DFT results

zinc-blende ZnSe [F-43m], Al on Zn's site next to N on Se's site, charge 0, C3v symmetry, atom: the defect's Al, with 1 N and 3 Se as neighbours / r²SCAN / on-site force constant (stiffest axis, with all other atoms held) 17.9 eV/Å² / on-site force constant (middle axis, with all other atoms held) 8.21 eV/Å² / on-site force constant (softest axis, with all other atoms held) 8.20 eV/Å²
F2 adsorbed on GaN(0001), with NH2 on three in four of the top Ga atoms and NH3 on the rest, coverage 0.95 per nm², reacted: split into F (unbound) and F (on Ga), 1 F-F bond opened / rev-vdW-DF2//r²SCAN+rVV10 (remark: not checked against measurements; the slab has an unscreened polarization field; other products may be lower) / reactive adsorption energy from the gas (negative if exothermic) -5.20 eV
interstitial O near the interface of amorphous Al2O3 on amorphous InGa3Zn2O8, 4.4 Å into the amorphous InGa3Zn2O8 from interface 1, bonded to 1 In + 2 O at charge +2, bonded to 1 Ga + 1 In + 1 Zn at charge -2, Fermi level at the VBM of amorphous InGa3Zn2O8, against O2 molecules / r²SCAN (remark: one site in one model; the defect moves or rebonds away from this site; its depth differs with its charge; not checked against measurements) / formation energy (charge -1) 1.61 eV / formation energy (charge -2) 2.08 eV
bare C54-TiSi2(001), Sn atom (in Cl2Sn; bonded to 2 Cl, and to 2 Si and 2 Ti of the surface) of reacted SnCl4 (split into Cl2Sn (on Si and Ti) and 2 × Cl (on Ti)), coverage 0.64 per nm² / r²SCAN+rVV10 (remark: the thin slab distorts; the surface is metastable, as it has a lower form; other products may be lower) / bond length Sn-Cl 2.81 Å / bond length Sn-Si (to the surface) 2.72 Å / bond length Sn-Ti (to the surface) 3.39 Å / height above the adsorbate-free surface's top heavy atom 2.3 Å
homogeneous gas reaction in which RhCl(CO) oxidatively adds SiHCl3 to afford RhH(SiCl3)Cl(CO) / ωB97X-D3(BJ) / transition-state entropy at 298 K and 1 bar (relative to the separated reactants, triplet path, step 2 of 2) -144.3 J/(mol K) / zero-point contribution to the transition-state enthalpy (relative to the separated reactants, triplet path, step 2 of 2) -7.1 kJ/mol
clean CoSi2(111) surface with Si–Co–Si trilayer termination, Si atom (in Br2Si; bonded to 2 Br, and to Co and Si of the surface) of reacted SiBr4 (split into Br2Si (on Co and Si) and 2 × Br (on Co and Si)), coverage 0.91 per nm² / PBEsol ΔSCF on r²SCAN+rVV10 geometries (remark: its lab check passed, but had no case like this; other products may be lower) / core-level Si 2p3/2 binding energy (from the Fermi level, calibrated to one measured line) 100.64 eV / core-level Si 2p3/2 binding-energy shift (relative to the substrate's own line) 1.07 eV
diamond-cubic Ge [Fd-3m, cubic], S-vacancy complex (VGe–SGe), in its lowest form at each charge / DD-r²SCAN / lowest principal value of the elastic dipole (positive if it expands the crystal) (charge +1, Fermi level at the valence band top) -17.1 eV / middle principal value of the elastic dipole (positive if it expands the crystal) (charge +1, Fermi level at the valence band top) -6.7 eV / highest principal value of the elastic dipole (positive if it expands the crystal) (charge +1, Fermi level at the valence band top) 4.2 eV
V_O near the interfaces of SiO2 on polar-terminated Al0.25Ga0.75N, 1.8 Å into the amorphous SiO2 from interface 2, the N face, (000-1), of Al0.25Ga0.75N against SiO2, at a site bonded to 1 Ga + 1 Si / HISS (remark: one site in one model; shallow levels aren't counted; the defect moves or rebonds away from this site) / stable charge with the Fermi level at the VBM of Al0.25Ga0.75N 2 e / stable charge with the Fermi level at the CBM of Al0.25Ga0.75N 0.00 e
Ga-Zn-O in the amorphous phase (Ga:Zn at. ratio 1:2), Zn atom (bonded to 5 O; 3.29 Å from the defect) at an O vacancy holding one H (charge +1; as H on metal; the missing O was bonded to 1 Ga and 2 Zn; nearest metals Ga at 1.7 Å, Zn at 1.9 Å, Zn at 3.3 Å, Zn at 3.3 Å and Ga at 3.3 Å) / LAK on r²SCAN geometries (remark: such values missed their lab check; a learned potential made the glass) / quadrupole coupling C_Q of ⁶⁷Zn -18.6 MHz
H–Si(100)(2×1) with one Si–H bond per dimer atom, band of the wag of H bonded to two B (mixed with the bend of BH bonded to B and Si; wag of BH2 bonded to B; the higher in wavenumber of 2 such; one mode per cell) at the reacting site after the step Si-H* + B2H6 → Si-B2H5* + H2, 1.2 nm² cell / GGA-PBEsol (remark: not checked against measurements; the product may have lower forms) / infrared intensity (per cell, field normal to the surface) 0.2 km/mol
amorphous In-Ga-Zn oxide (In:Ga:Zn = 4:1:1), O atom (bonded to 4 In at 2.03 to 2.58 Å), defect-free, quenched sample 6 / HSE06 on r²SCAN geometries (remark: such values missed their lab check; a learned potential made the glass) / quadrupole coupling C_Q of ¹⁷O 2.22 MHz
O vacancy with 2 added H atoms near the amorphous La2O3/amorphous SiO2 interface, 1.6 Å into the amorphous SiO2 from interface 1 / HSE (remark: one site in one model; this method missed its lab check) / isotropic Si-29 hyperfine coupling of the atom with the most spin (charge state +1) -1175.7 MHz
HfO2(-111) (monoclinic, hydroxylated, 2.3 terminal OH nm⁻² + 2.3 bridging OH nm⁻²), surface O atom (bonded to H and Hf, and to Ga of the adsorbate; 0.1 Å above the adsorbate-free surface's top heavy atom) beside the adsorbed product of the step O-GaEt2* + H2O → O-GaEt(OH)* + C2H6 (earlier: GaEt3 binds at O-H and loses Et as C2H6), coverage 0.76 per nm² / HSE06 ΔSCF on r²SCAN+rVV10 geometries (remark: its lab check passed, but had no case like this; the product may have lower forms) / core-level O 1s binding energy (from the vacuum level of the adsorbate-free surface, calibrated to one measured line) 537.37 eV / core-level O 1s binding-energy shift (relative to the substrate's own line) 2.17 eV
pristine Rh(111), ordered monolayer of the phosphonic acid C12H11O3P (R-PO(OH)2 → RPO3H* + ½ H2, R = biphenyl-4-yl), 4.6 molecules per nm², 2 per cell / rev-vdW-DF2 / mean number of bonds to the surface 2 per molecule / mean bond length from the molecule's O to the surface's Rh 2.13 Å
polar orthorhombic (Pca21) Hf0.25Zr0.75O2 with Ga on 12.5% of the cation sites and compensating vacancies on 3.12% of the O sites, stress-free, one quasi-random Zr21Hf7Ga4O62 cell / r²SCAN (remark: not checked against measurements; the polar phase is strongly distorted; uncertain, as one strain is very soft) / Hill bulk modulus 180 GPa / Hill shear modulus 78 GPa
reaction Ni(tmeda)Cl* + Al(CH3)3Cl* → Ni(tmeda)(CH3)Cl* + Al(CH3)2Cl* on Al-terminated Ni2Al3(10-11), tmeda: tetramethylethylenediamine / rev-vdW-DF2 (remark: this method missed its lab check) / activation barrier from the separately adsorbed reactants 1.12 eV